With GGA-PBEsol, we obtain for the (110) surface of CuGaAl in F-43m (6.1 Å film) a mean distance to the nearest neighbour of 2.488 Å, a distance between the film's outermost nuclei of 4.152 Å and a shortest distance between two atoms of 2.478 Å.
With GGA-PBE, we obtain for the (11-20) surface of delafossite AgRhO2 in R-3m (6.2 Å film) a mean distance to the nearest neighbour of 2.034 Å, a distance between the film's outermost nuclei of 4.495 Å and a shortest distance between two atoms of 1.995 Å.
Calculations on a (112̄0)-oriented Al₂Ga₃P₃As₂ surface in R3m, no. 160 (3.9 Å film) with LDA yield a mean distance to the nearest neighbour of 2.304 Å, a distance between the film's outermost nuclei of 2.612 Å and a shortest distance between two atoms of 2.263 Å.
Calculations on a (001)-oriented baddeleyite-type TaNO surface (7.6 Å film) with LDA yield a mean distance to the nearest neighbour of 1.948 Å, a distance between the film's outermost nuclei of 7.242 Å and a shortest distance between two atoms of 1.903 Å.
With GGA-PBE, we obtain for the (110) surface of B2 NiAl in Pm-3m (8.2 Å film) a mean distance to the nearest neighbour of 2.458 Å, a distance between the film's outermost nuclei of 6.273 Å and a shortest distance between two atoms of 2.416 Å.
Calculations on a (112̄0)-oriented AlScN₂ surface in P3m1, no. 156 (5.0 Å film) with GGA-PBE yield a mean distance to the nearest neighbour of 1.901 Å, a distance between the film's outermost nuclei of 3.484 Å and a shortest distance between two atoms of 1.820 Å.
With GGA-PBEsol, we obtain for a (100)-oriented AlInO₃ surface in C2/m, no. 12 (18.9 Å film) a mean distance to the nearest neighbour of 1.847 Å, a distance between the film's outermost nuclei of 16.76 Å and a shortest distance between two atoms of 1.752 Å.
Calculations on a two-dimensional (2D) nanosheet of SnZrS₂Se₂ in Cm, no. 8 (2 layers) with PBE+D3(BJ) yield a mean distance to the nearest neighbour of 2.595 Å, a height between the outermost atoms of 9.235 Å and a mean spacing of the layers of 5.985 Å.
Calculations on a (111)-oriented L12 InAg₃ surface (9.6 Å film) with GGA-PBEsol yield a mean distance to the nearest neighbour of 2.902 Å, a distance between the film's outermost nuclei of 7.626 Å and a shortest distance between two atoms of 2.894 Å.
With GGA-PBEsol, we obtain for the (010) surface of AuAlAsBr in Cc (13.7 Å film) a mean distance to the nearest neighbour of 2.430 Å, a distance between the film's outermost nuclei of 13.19 Å and a shortest distance between two atoms of 2.351 Å.
Calculations on a (112̄0)-oriented SnPbSSe surface in R3m, no. 160 (10.5 Å film) with GGA-PBEsol yield a mean distance to the nearest neighbour of 2.679 Å, a distance between the film's outermost nuclei of 8.273 Å and a shortest distance between two atoms of 2.493 Å.
Calculations on a (100)-oriented Zr₂CsAs₂ surface in I4/mmm, no. 139 (6.8 Å film) with GGA-PBEsol yield a mean distance to the nearest neighbour of 2.857 Å, a distance between the film's outermost nuclei of 4.705 Å and a shortest distance between two atoms of 2.569 Å.
With GGA-PBE, we obtain for a (001)-oriented η-Sn₄Au surface in Ccce, no. 68 (9.8 Å film) a mean distance to the nearest neighbour of 2.829 Å, a distance between the film's outermost nuclei of 8.854 Å and a shortest distance between two atoms of 2.769 Å.
With GGA-PBEsol, we obtain for a (111)-oriented film of In₃Y (about 10 Å thick, with Mg for the outermost In) a mean distance to the nearest neighbour of 3.146 Å, a height between the outermost atoms of 7.852 Å and a distance from a replaced site to the nearest atom of the rest of the film of 3.144 Å.
With GGA-PBE, we obtain for a (001) slab of guanajuatite (Bi₂Se₃) (5.7 Å film) a mean distance to the nearest neighbour of 2.694 Å, a distance between the film's outermost nuclei of 4.118 Å and a shortest distance between two atoms of 2.669 Å.
Calculations on a (0001)-oriented Cu₃InO₂ surface in R3̄m, no. 166 (13.1 Å film) with GGA-PBE yield a mean distance to the nearest neighbour of 1.958 Å, a distance between the film's outermost nuclei of 10.66 Å and a shortest distance between two atoms of 1.839 Å.
Calculations on a (100)-oriented TiCdCu₂S₄ surface in I4̄2m, no. 121 (13.6 Å film) with GGA-PBEsol yield a mean distance to the nearest neighbour of 2.260 Å, a distance between the film's outermost nuclei of 13.79 Å and a shortest distance between two atoms of 2.143 Å.
Calculations on a (110)-oriented Co₂MoTa surface in Pmmm, no. 47 (6.5 Å film) with GGA-PBEsol yield a mean distance to the nearest neighbour of 2.525 Å, a distance between the film's outermost nuclei of 4.389 Å and a shortest distance between two atoms of 2.507 Å.
Calculations on a (112̄0)-oriented RuAg surface in P6̄m2, no. 187 (5.4 Å film) with GGA-PBEsol yield a mean distance to the nearest neighbour of 2.511 Å, a distance between the film's outermost nuclei of 4.317 Å and a shortest distance between two atoms of 2.329 Å.
With GGA-PBEsol, we obtain for a (110)-oriented SnCdS₂ surface in P4/mmm, no. 123 (5.6 Å film) a mean distance to the nearest neighbour of 2.600 Å, a distance between the film's outermost nuclei of 3.003 Å and a shortest distance between two atoms of 2.560 Å.
Calculations on a (110)-oriented Al₂CuCo surface in P4/mmm, no. 123 (10.1 Å film) with GGA-PBEsol yield a mean distance to the nearest neighbour of 2.440 Å, a distance between the film's outermost nuclei of 8.252 Å and a shortest distance between two atoms of 2.357 Å.
Calculations on a (112̄0)-oriented AlGaIn₂N₄ surface in R3m, no. 160 (5.0 Å film) with GGA-PBEsol yield a mean distance to the nearest neighbour of 1.936 Å, a distance between the film's outermost nuclei of 3.751 Å and a shortest distance between two atoms of 1.799 Å.
Calculations on a (101)-oriented Ni₂Pd surface in I4/mmm, no. 139 (5.2 Å film) with GGA-PBE yield a mean distance to the nearest neighbour of 2.461 Å, a distance between the film's outermost nuclei of 3.778 Å and a shortest distance between two atoms of 2.384 Å.
With GGA-PBEsol, we obtain for the (010) surface of ZnCl2 in Pna21 (11.7 Å film) a mean distance to the nearest neighbour of 2.221 Å, a distance between the film's outermost nuclei of 10.42 Å and a shortest distance between two atoms of 2.098 Å.